First-principles data

Within MACE-MPA-0 (machine-learned potential), Zn2Au3AgMg2Ba2 [C2] is found to have a bulk modulus of 43 GPa.